Computed values

Q: What does r2SCAN+rVV10 give for HfCp(NMe2)3 adsorbed on bare θ-TaN(0001), ending in Ta (coverage 1.12 per nm², intact) (remark: the surface is metastable, as it has a lower form)?
A: The shortest bond from adsorbate N to surface Ta is 2.29 Å, the shortest bond from adsorbate H to surface Ta is 2.22 Å, the maximum change in Hf–N bond length upon adsorption is 0.178 Å, the maximum change in Hf–C bond length upon adsorption is 0.125 Å and the maximum change in C–H bond length upon adsorption is 0.026 Å.